At the transition-state theory on r²SCAN+rVV10 (no better than guessing on published processes) level, the initial uptake of bis(ethylcyclopentadienyl)ruthenium after the inhibitor (dimethylamino)trimethylsilane (100 Pa; a layer with a one-molecule gap in each cell wherever it stays, which leaves SiOCH with none) on TiN(111), with a full layer of NH in the places of the next N versus methylated amorphous SiO2 (a model of SiOCH), with 2.8 Si-CH3 and 1.4 OH per nm² (gas-phase precursor at a pressure of 10 Pa) (remark: this method missed its lab check on sticking probabilities; first steps on ideal surfaces, not a film's selectivity; one patch of a glass that a learned potential made; the slab may have a lower form; this approach missed its lab check on selectivity; uptake on NH-covered TiN may be too low; uptake on SiOCH may be too high) shows a log10 of the uptake rate on NH-covered TiN over that on SiOCH (250 °C) of -6.0 and a log10 of the uptake rate on NH-covered TiN over that on SiOCH (350 °C) of -5.7.